Calculated properties

TiAlEu2O6 (space group P21/c)
functional: hybrid DFT (HSE06)
calculated Eg^dir: 0.19 eV

Sr4GeP4 (space group P-43n)
functional: hybrid DFT (HSE06)
calculated Eg^dir: 1.75 eV
calculated band gap with SOC: 1.73 eV

NaPuS2 (space group R-3m)
functional: hybrid DFT (HSE06)
calculated Eg^dir: 2.32 eV

C24H28B2N4Ni (space group P-1)
functional: hybrid DFT (HSE06)
calculated Eg^dir: 4.13 eV
calculated band gap with SOC: 4.09 eV

C7H7CoNO6 (space group C2/c)
functional: hybrid DFT (HSE06)
calculated Eg^dir: 3.77 eV

Ag2TiTe3O12 (space group C2/m)
functional: DFT (r2SCAN)
calculated Eg^dir: 1.53 eV
calculated band gap with SOC: 1.35 eV

K2SbB3O8 (space group P21/c)
functional: hybrid DFT (HSE06)
calculated Eg^dir: 5.85 eV
calculated band gap with SOC: 5.79 eV
calculated smallest same-k valence-to-conduction gap with SOC: 5.86 eV

SrMn2As2 (space group I4/mmm)
functional: hybrid DFT (HSE06)
calculated Eg^dir: 1.38 eV